PET-MAD-S 1.6+D3(BJ) (machine-learned potential) gives Ga₆TeSe₃S₂ [Cm, monoclinic] a frequency of the lowest Γ-point optical mode (negative values denote imaginary frequencies) of 56.91 1/cm.

DFT-PBEsol predicts that CoCu [P-3m1, trigonal] has a frequency of the lowest Γ-point optical mode (negative values denote imaginary frequencies) of 90.01 1/cm.

DFT-PBEsol predicts that Ni₃Al₄ [C2/m, monoclinic] has a frequency of the lowest Γ-point optical mode (negative values denote imaginary frequencies) of 148.2 1/cm.

DFT-PBEsol gives Cs₂O₆BrCl [Cm, monoclinic] a frequency of the lowest Γ-point optical mode (negative values denote imaginary frequencies) of 44.10 1/cm and a mean clamped-ion dielectric constant of 2.770.

MACE-MPA-0 (machine-learned potential) gives AuInTe₂ [P3m1, trigonal] a frequency of the lowest Γ-point optical mode (negative values denote imaginary frequencies) of 24.25 1/cm.

SevenNet-0 (machine-learned potential) gives ordered InTe₀.₅S₀.₅ [Pmn2₁, orthorhombic] a frequency of the lowest Γ-point optical mode (negative values denote imaginary frequencies) of 25.52 1/cm.

DFT-PBE predicts that Al₂NP [P3m1, trigonal] has a frequency of the lowest Γ-point optical mode (negative values denote imaginary frequencies) of 145.7 1/cm.

DFT-PBEsol predicts that Ta₂NbRu₃ [P4/mmm, tetragonal] has a frequency of the lowest Γ-point optical mode (negative values denote imaginary frequencies) of 68.72 1/cm.